[DD-PBE0] low-density a-InGaZnO4 (5.24 g/cm³) with interstitial O, at a site where it rests at charge 0 as a peroxide ion, with O bonded to In at 2.18 Å, In at 2.21 Å, and O bonded to Ga at 1.96 Å, In at 2.22 Å (remark: a learned potential made the glass; not checked against measurements, and a related check on crystals missed; a single hole may be bound too weakly; one site in one model; a lower form of another sort isn't counted): (0/-) CTL below the CBM = 1.26 eV, (-/2-) CTL below the CBM = 2.45 eV, (0/-) CTL above the VBM = 2.55 eV, (-/2-) CTL above the VBM = 1.36 eV